First-principles data

compound & case & method & remark & defect level (+2/+1) above E$_V$ of a-La$_2$O$_3$ [eV] \\
\hline
an O vacancy near the interface of amorphous La2O3 on amorphous SiO2 & 1.8 Å into the amorphous La2O3 from interface 1, at a site bonded to 4 La & r²SCAN & one site in one model; one charge is only metastable; the glass itself may hold the carrier; the defect moves or rebonds away from this site; a nearby site is lower; a lower state of another sort isn't counted; not converged with the cell's size; a lower structure may be missing; the same calculation in HSE06 missed its lab check & 3.79 \\